{"compound": "Y₃La₅", "space_group": "Pmmm", "method": "DFT (r2SCAN)", "intraband plasma frequency [eV]": 2.60, "rms electron group velocity at EF [×10⁵ m/s]": 2.77, "λ × ρ0 [×10⁻¹⁶ Ω m²]": 22.3, "plasma frequency along the direction where it is lowest [eV]": 1.82, "largest intraband plasma frequency [eV]": 3.02, "product of bulk resistivity and mean free path (ρ0λ) along the optimal axis [×10⁻¹⁶ Ω m²]": 16.3}
{"compound": "Ni₂Mn₂GeSi", "space_group": "Pmc2₁", "method": "DFT (r2SCAN)", "intraband plasma frequency [eV]": 3.11, "rms electron group velocity at EF [×10⁵ m/s]": 3.72, "λ × ρ0 [×10⁻¹⁶ Ω m²]": 24.1, "plasma frequency along the direction where it is lowest [eV]": 3.02, "largest intraband plasma frequency [eV]": 3.24, "product of bulk resistivity and mean free path (ρ0λ) along the optimal axis [×10⁻¹⁶ Ω m²]": 21.6}
{"compound": "NbFePt4", "space_group": "C2/m", "method": "DFT (r2SCAN)", "intraband plasma frequency [eV]": 4.50, "rms electron group velocity at EF [×10⁵ m/s]": 4.70, "λ × ρ0 [×10⁻¹⁶ Ω m²]": 12.9, "plasma frequency along the direction where it is lowest [eV]": 3.90, "largest intraband plasma frequency [eV]": 5.48, "product of bulk resistivity and mean free path (ρ0λ) along the optimal axis [×10⁻¹⁶ Ω m²]": 9.40}
{"compound": "Hf4ZrTi3", "space_group": "Pmm2", "method": "DFT (r2SCAN)", "intraband plasma frequency [eV]": 2.62, "rms electron group velocity at EF [×10⁵ m/s]": 2.41, "λ × ρ0 [×10⁻¹⁶ Ω m²]": 18.8, "plasma frequency along the direction where it is lowest [eV]": 2.44, "largest intraband plasma frequency [eV]": 2.94, "product of bulk resistivity and mean free path (ρ0λ) along the optimal axis [×10⁻¹⁶ Ω m²]": 15.7}
{"compound": "GaInSr₂", "space_group": "P4/mmm", "method": "DFT (r2SCAN)", "intraband plasma frequency [eV]": 1.49, "rms electron group velocity at EF [×10⁵ m/s]": 3.72, "λ × ρ0 [×10⁻¹⁶ Ω m²]": 91.6, "plasma frequency along the direction where it is lowest [eV]": 1.46, "largest intraband plasma frequency [eV]": 1.50, "product of bulk resistivity and mean free path (ρ0λ) along the optimal axis [×10⁻¹⁶ Ω m²]": 88.5}
{"compound": "IrYSb", "space_group": "Pnma", "method": "DFT (r2SCAN)", "intraband plasma frequency [eV]": 3.66, "rms electron group velocity at EF [×10⁵ m/s]": 4.99, "λ × ρ0 [×10⁻¹⁶ Ω m²]": 19.4, "plasma frequency along the direction where it is lowest [eV]": 2.88, "largest intraband plasma frequency [eV]": 4.68, "product of bulk resistivity and mean free path (ρ0λ) along the optimal axis [×10⁻¹⁶ Ω m²]": 11.6}
{"compound": "CuMg₁₄Y", "space_group": "P6̄m2", "method": "DFT (r2SCAN)", "intraband plasma frequency [eV]": 4.24, "rms electron group velocity at EF [×10⁵ m/s]": 5.88, "λ × ρ0 [×10⁻¹⁶ Ω m²]": 17.7, "plasma frequency along the direction where it is lowest [eV]": 2.56, "largest intraband plasma frequency [eV]": 4.87, "product of bulk resistivity and mean free path (ρ0λ) along the optimal axis [×10⁻¹⁶ Ω m²]": 13.8}
{"compound": "W₁₁Ta₅", "space_group": "Pm", "method": "DFT (r2SCAN)", "intraband plasma frequency [eV]": 6.34, "rms electron group velocity at EF [×10⁵ m/s]": 8.37, "λ × ρ0 [×10⁻¹⁶ Ω m²]": 10.9, "plasma frequency along the direction where it is lowest [eV]": 6.29, "largest intraband plasma frequency [eV]": 6.39, "product of bulk resistivity and mean free path (ρ0λ) along the optimal axis [×10⁻¹⁶ Ω m²]": 10.8}
{"compound": "Sr3In9Sn2", "space_group": "Immm", "method": "DFT (r2SCAN)", "intraband plasma frequency [eV]": 3.92, "rms electron group velocity at EF [×10⁵ m/s]": 6.50, "λ × ρ0 [×10⁻¹⁶ Ω m²]": 22.7, "plasma frequency along the direction where it is lowest [eV]": 3.76, "largest intraband plasma frequency [eV]": 4.10, "product of bulk resistivity and mean free path (ρ0λ) along the optimal axis [×10⁻¹⁶ Ω m²]": 21.0}
{"compound": "RuCoNb", "space_group": "P6₃/mmc", "method": "DFT (r2SCAN)", "intraband plasma frequency [eV]": 4.23, "rms electron group velocity at EF [×10⁵ m/s]": 3.98, "λ × ρ0 [×10⁻¹⁶ Ω m²]": 12.3, "plasma frequency along the direction where it is lowest [eV]": 4.00, "largest intraband plasma frequency [eV]": 4.65, "product of bulk resistivity and mean free path (ρ0λ) along the optimal axis [×10⁻¹⁶ Ω m²]": 11.1}
{"compound": "GaRuFe₂", "space_group": "P4/mmm", "method": "DFT (r2SCAN)", "intraband plasma frequency [eV]": 4.72, "rms electron group velocity at EF [×10⁵ m/s]": 4.88, "λ × ρ0 [×10⁻¹⁶ Ω m²]": 11.8, "plasma frequency along the direction where it is lowest [eV]": 4.00, "largest intraband plasma frequency [eV]": 5.04, "product of bulk resistivity and mean free path (ρ0λ) along the optimal axis [×10⁻¹⁶ Ω m²]": 10.6}
{"compound": "Hg₃NaRb₄F₁₂", "space_group": "Im3̄m", "method": "DFT (r2SCAN)", "intraband plasma frequency [eV]": 1.27, "rms electron group velocity at EF [×10⁵ m/s]": 2.10, "λ × ρ0 [×10⁻¹⁶ Ω m²]": 68.5, "spin polarization P of the electric current [%]": -99}
{"compound": "OsHfAs", "space_group": "P6̄2m", "method": "DFT (r2SCAN)", "intraband plasma frequency [eV]": 3.10, "rms electron group velocity at EF [×10⁵ m/s]": 2.96, "λ × ρ0 [×10⁻¹⁶ Ω m²]": 17.0, "plasma frequency along the direction where it is lowest [eV]": 2.02, "largest intraband plasma frequency [eV]": 4.55, "product of bulk resistivity and mean free path (ρ0λ) along the optimal axis [×10⁻¹⁶ Ω m²]": 8.10}
{"compound": "Pd₄CoFe₃", "space_group": "C2/m", "method": "DFT (r2SCAN)", "intraband plasma frequency [eV]": 5.98, "rms electron group velocity at EF [×10⁵ m/s]": 6.69, "λ × ρ0 [×10⁻¹⁶ Ω m²]": 11.5, "plasma frequency along the direction where it is lowest [eV]": 5.78, "largest intraband plasma frequency [eV]": 6.26, "product of bulk resistivity and mean free path (ρ0λ) along the optimal axis [×10⁻¹⁶ Ω m²]": 10.1}
{"compound": "CaBe2Ge2-type Ni₂CeAs₂", "method": "DFT (r2SCAN)", "intraband plasma frequency [eV]": 2.58, "rms electron group velocity at EF [×10⁵ m/s]": 2.60, "λ × ρ0 [×10⁻¹⁶ Ω m²]": 21.4, "plasma frequency along the direction where it is lowest [eV]": 1.97, "largest intraband plasma frequency [eV]": 2.83, "product of bulk resistivity and mean free path (ρ0λ) along the optimal axis [×10⁻¹⁶ Ω m²]": 17.3}
{"compound": "Ga₄Mg₄Sr₃", "space_group": "Immm", "method": "DFT (r2SCAN)", "intraband plasma frequency [eV]": 3.20, "rms electron group velocity at EF [×10⁵ m/s]": 4.00, "λ × ρ0 [×10⁻¹⁶ Ω m²]": 20.7, "plasma frequency along the direction where it is lowest [eV]": 2.96, "largest intraband plasma frequency [eV]": 3.56, "product of bulk resistivity and mean free path (ρ0λ) along the optimal axis [×10⁻¹⁶ Ω m²]": 16.8}
{"compound": "Zn₇Cu₂Ni₂", "space_group": "Imm2", "method": "DFT (r2SCAN)", "intraband plasma frequency [eV]": 6.22, "rms electron group velocity at EF [×10⁵ m/s]": 8.00, "λ × ρ0 [×10⁻¹⁶ Ω m²]": 10.6, "plasma frequency along the direction where it is lowest [eV]": 5.26, "largest intraband plasma frequency [eV]": 6.77, "product of bulk resistivity and mean free path (ρ0λ) along the optimal axis [×10⁻¹⁶ Ω m²]": 9.14}
{"compound": "IrMn₅", "space_group": "Amm2", "method": "DFT (r2SCAN)", "intraband plasma frequency [eV]": 2.17, "rms electron group velocity at EF [×10⁵ m/s]": 1.88, "λ × ρ0 [×10⁻¹⁶ Ω m²]": 21.8, "plasma frequency along the direction where it is lowest [eV]": 1.77, "largest intraband plasma frequency [eV]": 2.51, "product of bulk resistivity and mean free path (ρ0λ) along the optimal axis [×10⁻¹⁶ Ω m²]": 17.1}
{"compound": "Ga₄Pd₃RhY₂", "space_group": "P4̄m2", "method": "DFT (r2SCAN)", "intraband plasma frequency [eV]": 4.75, "rms electron group velocity at EF [×10⁵ m/s]": 5.06, "λ × ρ0 [×10⁻¹⁶ Ω m²]": 12.4, "plasma frequency along the direction where it is lowest [eV]": 3.96, "largest intraband plasma frequency [eV]": 5.10, "product of bulk resistivity and mean free path (ρ0λ) along the optimal axis [×10⁻¹⁶ Ω m²]": 10.6}
{"compound": "Pd5Ag2Sb", "space_group": "I4/mmm", "method": "DFT (r2SCAN)", "intraband plasma frequency [eV]": 4.49, "rms electron group velocity at EF [×10⁵ m/s]": 5.40, "λ × ρ0 [×10⁻¹⁶ Ω m²]": 14.2, "plasma frequency along the direction where it is lowest [eV]": 4.20, "largest intraband plasma frequency [eV]": 5.01, "product of bulk resistivity and mean free path (ρ0λ) along the optimal axis [×10⁻¹⁶ Ω m²]": 12.1}
{"compound": "PdRhBa₂", "space_group": "P2₁/m", "method": "DFT (r2SCAN)", "intraband plasma frequency [eV]": 2.92, "rms electron group velocity at EF [×10⁵ m/s]": 3.99, "λ × ρ0 [×10⁻¹⁶ Ω m²]": 24.4, "plasma frequency along the direction where it is lowest [eV]": 1.88, "largest intraband plasma frequency [eV]": 4.26, "product of bulk resistivity and mean free path (ρ0λ) along the optimal axis [×10⁻¹⁶ Ω m²]": 11.2}
{"compound": "GaZnCe", "space_group": "P6₃/mmc", "method": "DFT (r2SCAN)", "intraband plasma frequency [eV]": 1.27, "rms electron group velocity at EF [×10⁵ m/s]": 2.12, "λ × ρ0 [×10⁻¹⁶ Ω m²]": 81.5, "plasma frequency along the direction where it is lowest [eV]": 0.81, "largest intraband plasma frequency [eV]": 1.44, "product of bulk resistivity and mean free path (ρ0λ) along the optimal axis [×10⁻¹⁶ Ω m²]": 69.4}
{"compound": "In₄NiMg", "space_group": "Cmcm", "method": "DFT (r2SCAN)", "intraband plasma frequency [eV]": 5.19, "rms electron group velocity at EF [×10⁵ m/s]": 8.17, "λ × ρ0 [×10⁻¹⁶ Ω m²]": 15.9, "plasma frequency along the direction where it is lowest [eV]": 4.22, "largest intraband plasma frequency [eV]": 6.03, "product of bulk resistivity and mean free path (ρ0λ) along the optimal axis [×10⁻¹⁶ Ω m²]": 12.6}
{"compound": "Cu₂Pt₂Ni₅", "space_group": "C2/m", "method": "DFT (r2SCAN)", "intraband plasma frequency [eV]": 4.86, "rms electron group velocity at EF [×10⁵ m/s]": 3.41, "λ × ρ0 [×10⁻¹⁶ Ω m²]": 10.2, "plasma frequency along the direction where it is lowest [eV]": 4.44, "largest intraband plasma frequency [eV]": 5.30, "product of bulk resistivity and mean free path (ρ0λ) along the optimal axis [×10⁻¹⁶ Ω m²]": 8.59}